crystal & space group & theory & remark & net spin moment [μ_B/atom] \\
\hline
Mn$_{2}$SiS$_{4}$ olivine & - & r2SCAN+rVV10 & - & 0.0 \\
alpha-copper(II) orthovanadate & - & r2SCAN+U+rVV10 & - & 0.0 \\
Y$_{36}$W$_{5}$TeO$_{72}$ & P$\bar{1}$ & r2SCAN & - & 0.0 \\
ScGaO$_{3}$ & R$\bar{3}$ & r2SCAN & - & 0.0 \\
Hf$_{3}$Se$_{4}$ & P6$_{3}$/m & r2SCAN & - & 0.0 \\
1T-hafnium(IV) selenide & - & optB86b-vdW & - & 0.0 \\
Ca$_{5}$DyFeTi$_{5}$Si$_{6}$O$_{30}$ & P1 & r2SCAN+U & 4f moments left out; the magnetic order is undecided & 0.1 \\
Fe5Zn3 & Cmmm & r2SCAN & the magnetic order is undecided & 1.7 \\